formula & space group & case & functional & result \\
\hline
Sc2Rh6B & Fm-3m & (111) surface, 13.7 Å film & HSEsol & WF 4.57 eV \\
PtPdCu2 & #225 & - & PET-OMat-S (machine-learned potential) & Hill shear modulus 39.63 GPa; aggregate Young's modulus Y (VRH) 110.2 GPa; second-order elastic constant C11 177.2 GPa; second-order elastic constant C12 160.8 GPa; second-order elastic constant C44 96.19 GPa; νH 0.390 \\